DFT results

ionizing electron–W(CO)₅(PH₃) collision in the gas phase that yields the W(CO)₅ cation, a neutral PH₃ fragment and 2 free electrons
functional: ωB97M-V//ωB97X-D3(BJ)
remark: not checked against measurements; far from the other functionals
thermochemical threshold at 0 K: 9.54 eV

gas-phase ion-pair formation e⁻ + IrCp(thf) → IrCp⁻ + THF⁺ + e⁻, thf: tetrahydrofuran
functional: ωB97M-V//ωB97X-D3(BJ)
remark: not checked against measurements; a ground state's spin is unsure
thermochemical threshold at 0 K: 9.36 eV

dissociation of an isolated HCOOH molecule into HOCH and O⁻ upon capture of a free electron, parent molecule: formic acid
functional: CCSD(T)//ωB97X-D3(BJ)
remark: not checked against measurements
thermochemical threshold at 0 K: 6.08 eV

gas-phase dissociative ionization e⁻ + InF3(NHMe2) → InF2(NHMe2) + F⁺ + 2 e⁻
functional: B2GP-PLYP-D3(BJ)//ωB97X-D3(BJ)
remark: not checked against measurements
thermochemical threshold at 0 K: 22.18 eV

the gas-phase ion-pair formation e⁻ + IrOCl → IrCl⁺ + O⁻ + e⁻
functional: PBE0-D3(BJ)//ωB97X-D3(BJ)
remark: not checked against measurements
thermochemical threshold at 0 K: 12.67 eV

appearance of Cl⁺ from gaseous MnO₂Cl under electron impact (co-products: MnO₂ + 2 e⁻)
functional: B2GP-PLYP-D3(BJ)//ωB97X-D3(BJ)
remark: not checked against measurements; a ground state's spin is unsure; spin-contaminated
thermochemical threshold at 0 K: 16.53 eV

reaction NiF₃(g) + e⁻ → NiF₂⁺(g) + F(g) + 2e⁻
functional: CCSD(T)//ωB97X-D3(BJ)
remark: not checked against measurements
thermochemical threshold at 0 K: 14.04 eV

the gas-phase ion-pair formation e⁻ + TiCp → Ti⁺ + Cp⁻ + e⁻
functional: ωB97M-V//ωB97X-D3(BJ)
remark: not checked against measurements; unsure, as CCSD(T) disagrees; a ground state's spin is unsure
thermochemical threshold at 0 K: 8.20 eV

the gas-phase dissociative electron attachment e⁻ + SeMe(iPr) → Se(iPr) + CH3⁻
functional: ωB97M-V//ωB97X-D3(BJ)
remark: not checked against measurements
thermochemical threshold at 0 K: 2.57 eV

appearance of I⁺ from gaseous SiCl₂BrI under electron impact (co-products: SiCl₂Br + 2 e⁻)
functional: r²SCAN-D4//ωB97X-D3(BJ)
remark: not checked against measurements
thermochemical threshold at 0 K: 13.30 eV

electron-impact ion-pair formation from gas-phase COCl₂ giving CCl₂⁺ and O⁻
functional: PBE0-D3(BJ)//ωB97X-D3(BJ)
remark: not checked against measurements
thermochemical threshold at 0 K: 14.85 eV

gas-phase dissociative electron attachment e⁻ + SnMe3(tBu) → SnMe2(tBu)⁻ + CH3
functional: PBE0-D3(BJ)//ωB97X-D3(BJ)
remark: not checked against measurements
thermochemical threshold at 0 K: 1.30 eV

gas-phase ion-pair formation e⁻ + SeMe(SiH3) → Se(SiH3)⁻ + CH3⁺ + e⁻
functional: ωB97M-V//ωB97X-D3(BJ)
remark: not checked against measurements
thermochemical threshold at 0 K: 9.76 eV

gas-phase EI fragmentation W(C₆H₆) + e⁻ → [C₆H₆]⁺ + W + 2e⁻
functional: PBE0-D3(BJ)//ωB97X-D3(BJ)
remark: not checked against measurements; a ground state's spin is unsure
thermochemical threshold at 0 K: 11.00 eV

SnF₂⁻ + Br dissociation channel of electron attachment to an isolated SnF₂Br molecule
functional: ωB97M-V//ωB97X-D3(BJ)
remark: not checked against measurements
thermochemical threshold at 0 K: -0.07 eV

formation of the SiH₃⁺/SiH₂⁻ ion pair in electron collisions with free Si₂H₅ molecules
functional: ωB97M-V//ωB97X-D3(BJ)
remark: not checked against measurements
thermochemical threshold at 0 K: 9.31 eV

gas-phase ion-pair formation e⁻ + WO2(OH)(OtBu) → WO2(OtBu)⁺ + OH⁻ + e⁻
functional: PBE0-D3(BJ)//ωB97X-D3(BJ)
remark: not checked against measurements
thermochemical threshold at 0 K: 11.86 eV

the gas-phase ion-pair formation e⁻ + GeMe2I → GeMeI⁺ + CH3⁻ + e⁻
functional: CCSD(T)//ωB97X-D3(BJ)
remark: not checked against measurements
thermochemical threshold at 0 K: 10.16 eV

gas-phase dissociative ionization e⁻ + YMeCl2 → YMeCl + Cl⁺ + 2 e⁻
functional: B2GP-PLYP-D3(BJ)//ωB97X-D3(BJ)
remark: not checked against measurements
thermochemical threshold at 0 K: 18.18 eV

the gas-phase ion-pair formation e⁻ + TMCTS → C3H13O4Si4⁺ (SMILES C[SiH]1O[SiH]O[SiH](C)O[SiH](C)O1) (rearranged) + CH3⁻ + e⁻, parent molecule: 2,4,6,8-tetramethylcyclotetrasiloxane
functional: B2GP-PLYP-D3(BJ)//ωB97X-D3(BJ)
remark: not checked against measurements
thermochemical threshold at 0 K: 9.54 eV

gas-phase dissociative electron attachment e⁻ + Te(OH)(OiPr) → Te(OH)⁻ + OiPr
functional: r²SCAN-D4//ωB97X-D3(BJ)
remark: not checked against measurements
thermochemical threshold at 0 K: 0.56 eV

gas-phase dissociative ionization e⁻ + SnF4(SMe2) → SnF4 + Me2S⁺ + 2 e⁻
functional: ωB97M-V//ωB97X-D3(BJ)
remark: not checked against measurements
thermochemical threshold at 0 K: 9.55 eV

gas-phase dissociative electron attachment e⁻ + Hf(OMe)4(OH2) → Hf(OMe)3(OH2)⁻ (as loosely held pieces) + OCH3
functional: PBE0-D3(BJ)//ωB97X-D3(BJ)
remark: not checked against measurements
thermochemical threshold at 0 K: 4.60 eV

reaction SnClI(g) + e⁻ → SnCl⁺(g) + I(g) + 2e⁻
functional: PBE0-D3(BJ)//ωB97X-D3(BJ)
remark: not checked against measurements
thermochemical threshold at 0 K: 9.95 eV

CN⁻ + Cl dissociation channel of electron attachment to an isolated ClCN molecule, parent molecule: cyanogen chloride
functional: ωB97M-V//ωB97X-D3(BJ)
remark: not checked against measurements
thermochemical threshold at 0 K: 0.45 eV

the gas-phase dissociative electron attachment e⁻ + Ga(O)Me → GaO⁻ + CH3
functional: ωB97M-V//ωB97X-D3(BJ)
remark: not checked against measurements
thermochemical threshold at 0 K: 0.36 eV

gas-phase dissociative ionization e⁻ + Sb(vinyl) → Sb + C2H3⁺ + 2 e⁻
functional: ωB97M-V//ωB97X-D3(BJ)
remark: not checked against measurements
thermochemical threshold at 0 K: 10.97 eV

Si(GeH₃)F₂⁻ + F dissociation channel of electron attachment to an isolated Si(GeH₃)F₃ molecule
functional: CCSD(T)//ωB97X-D3(BJ)
remark: not checked against measurements
thermochemical threshold at 0 K: 4.77 eV

gas-phase ion-pair formation e⁻ + SiMeBr → SiBr⁺ + CH3⁻ + e⁻
functional: r²SCAN-D4//ωB97X-D3(BJ)
remark: not checked against measurements
thermochemical threshold at 0 K: 10.40 eV

CrBr⁻ + O dissociation channel of electron attachment to an isolated CrOBr molecule
functional: PBE0-D3(BJ)//ωB97X-D3(BJ)
remark: not checked against measurements; a ground state's spin is unsure
thermochemical threshold at 0 K: 3.32 eV

gas-phase dissociative ionization e⁻ + La(iPrCp)3 → La(iPrCp)2⁺ (rearranged) + iPrCp + 2 e⁻
functional: ωB97M-V//ωB97X-D3(BJ)
remark: not checked against measurements
thermochemical threshold at 0 K: 8.52 eV

the gas-phase dissociative ionization e⁻ + GaMe3(PMe3) → GaMe3 + PMe3⁺ + 2 e⁻
functional: ωB97M-V//ωB97X-D3(BJ)
remark: not checked against measurements
thermochemical threshold at 0 K: 8.50 eV